DFT results

compound; system; theory; remark; Ir 4f7/2 core-level binding energy relative to EF (calibrated against one experimental peak) [eV]; Ir 4f7/2 binding energy shift relative to the substrate peak [eV]
bare Ir(111); "surface Ir atom (bonded to 9 Ir, and to 2 C of the adsorbate; level with the adsorbate-free surface's top heavy atom; one of 2 alike) beside intact adsorbed benzotriazole, coverage 0.98 per nm²"; PBEsol ΔSCF on r2SCAN+rVV10 geometries; its lab check passed, but had no case like this; 60.51; -0.30